Computed values

* KLiSe [P4/nmm]: hybrid DFT (HSE06) calculated bandgap energy 3.5 eV